compound; symmetry; system; method; theoretical band gap [eV]
CaZn2Si2(100) surface; I4/mmm; 8.3 Å thick; HSE06; 0.00